Simulation summary

r2SCAN, quasi-harmonic to first order gives TbB3O6 (space group C2/c) a mean linear thermal expansion coefficient at 300 K from r2SCAN of 8.2 ppm/K, a r2SCAN average linear TEC in the range 300–1000 K of 9.6 ppm/K, a mode-averaged Grüneisen parameter at 300 K calculated with the r²SCAN functional of 1.18, an isochoric temperature derivative of pressure at 300 K from r2SCAN of 2.86 MPa/K, an axial thermal expansivity along a at T = 300 K from r²SCAN of 1.5 ppm/K and an axial thermal expansivity along b at T = 300 K from r²SCAN of 9.1 ppm/K.